First-principles data

Formula  Case  Method  Distance between the recoiling atom and its original site 442.89 fs into the recoil [Å]
MoS$_2$  primary S recoil, 2H polytype, bonded to 3 Mo, 150-atom cell at 0 K, at r2SCAN+rVV10's lattice, kicked along [-1 0.24 0.76 0.03], 38° from pointing at a bonded neighbour, on a line that passes 0.9 Å from the S atom 3.0 Å ahead, one trajectory after a recoil of 18.8 eV  r2SCAN molecular dynamics  5.55